Calculated properties

Q: What does r2SCAN+rVV10 give for the etch step (*N)2(*NH)Si(SH) + HF(g) → (*N)2(*NH)SiF + H2S(g) (HF replacing SH) on β-Si3N4(0001) with NH2 and NH coverages of 6.0 and 6.0 nm⁻² (simulation cell of 1.50 nm²)?
A: The vacuum-referenced highest occupied eigenvalue of the slab prior to the step is -4.55 eV, the E_LUMO (slab, before reaction, vs. vacuum) is -0.64 eV and the outward dipole moment of the cell at the TS relative to the unreacted surface is -0.03 e Å.

Task: estimate the r2SCAN+rVV10 result for the reaction O-SiH2(NEt2)* + NH2 → O-SiH2(NEtCHMe)* + NH3 (hydrogen abstraction by a radical; following O-H* + SiH2(NEt2)2 → O-SiH2(NEt2)* + HNEt2; the grafted Si is bonded to one O of the surface) on α-cristobalite SiO2(101) with 4.9 single silanols per nm² (1.63 nm² cell).
Answer: highest occupied level of the slab relative to the vacuum level after the reaction and removal of any gaseous product -3.80 eV, E_LUMO − E_vac of the slab after reaction, with any gaseous byproduct removed -1.43 eV and net change over the step in the simulation cell's out-of-plane dipole (positive outwards, initial surface to final surface, any gas-phase product removed) -0.10 e Å

Q: What does r2SCAN+rVV10 give for the reaction N2H4 → NHNH2* + H* (dissociative adsorption) on bare Si(100), with buckled dimers (p(2×2)) (in-plane supercell area of 1.18 nm²) (remark: its k-points omit Γ, so the gap may be too wide)?
A: The position of the slab's highest filled level on the vacuum scale prior to the reaction step is -5.35 eV and the pre-reaction slab LUMO (vs. vacuum) is -4.91 eV.

Q: What does r2SCAN+rVV10 give for the reaction O-H* + WF6 → O-WF5* + HF (first ligand exchange) on hydroxylated monoclinic HfO2(001), with 7.6 bridging OH per nm² (in-plane supercell area of 1.06 nm²)?
A: The position of the slab's highest filled level on the vacuum scale prior to the reaction step is -7.11 eV and the pre-reaction slab LUMO (vs. vacuum) is -2.31 eV.

Task: estimate the HSE06//r2SCAN+rVV10 result for monolayer MoS2 + 8.6 H/nm² adsorbed (surface area of 1.40 nm² per cell) (remark: a rebuilt layer, which a real surface needn't reach).
Answer: vacuum-referenced valence-band maximum (VBM) of the slab -5.15 eV and conduction band minimum of the slab relative to vacuum -4.37 eV

Q: What does r2SCAN+rVV10 give for the etch step PF3(g) → F (on 1 Al) + PF2 (on 1 Al and 1 O) (PF3 breaking its P-F bond) on bare α-Al2O3(0001) (1.37 nm² cell)?
A: The vacuum-referenced highest occupied eigenvalue of the slab prior to the step is -6.70 eV, the E_LUMO (slab, before reaction, vs. vacuum) is -1.34 eV and the outward dipole moment of the cell at the TS relative to the unreacted surface is -0.01 e Å.

Q: What does r2SCAN+rVV10 give for the reaction InCH3(g) → InCH3* (adsorption of a growth species) on clean GaP(001)-2×4 with mixed dimers (in-plane supercell area of 2.36 nm²) (remark: a bond of the slab itself opens; its k-points omit Γ, so the gap may be too wide)?
A: The highest occupied level of the slab (before adsorption, relative to vacuum) is -4.89 eV, the lowest unoccupied level of the slab (before adsorption, relative to vacuum) is -3.41 eV, the highest occupied level of the slab (with the molecule adsorbed, relative to vacuum) is -4.79 eV and the lowest unoccupied level of the slab (with the molecule adsorbed, relative to vacuum) is -3.39 eV.

Q: What does r2SCAN+rVV10 give for fluorinated anatase TiO2(101), with 10.3 F per nm² (1.16 nm² cell)?
A: The vacuum-referenced valence-band maximum (VBM) of the slab is -9.61 eV and the conduction band minimum of the slab relative to vacuum is -6.63 eV.

Task: estimate the r2SCAN+rVV10 result for the etch step (*Ge)3GeBr + HBr(g) → (*Ge)2GeBr2 + *GeH (HBr breaking the Ge-Ge back bond) on Ge(111) with a single bromine atom chemisorbed on each first-layer germanium atom (simulation cell of 1.25 nm²) (remark: its k-points omit Γ, so the gap may be too wide).
Answer: vacuum-referenced highest occupied eigenvalue of the slab prior to the step -5.82 eV and E_LUMO (slab, before reaction, vs. vacuum) -4.51 eV

Q: What does r2SCAN+rVV10 give for the etch step F2(g) → F (on the site's neighbour Ge) + F (on the site's neighbour Ge), with the surface's Ge-Ge parted (the first reaction of F2 near the Si-Ge back bond of (*Ge)(*GeH)(*Si)SiH) on H-covered Si0.5Ge0.5(100) surface (2×1, 1 H on each dimer atom) (at a site with one Si that starts bonded to H at 1.49, Si at 2.36, Ge at 2.40 and Ge at 2.45 Å, 1.22 nm² cell) (remark: its k-points omit Γ, so the gap may be too wide; one random arrangement of the alloy)?
A: The vacuum-referenced highest occupied eigenvalue of the slab prior to the step is -5.06 eV and the E_LUMO (slab, before reaction, vs. vacuum) is -3.38 eV.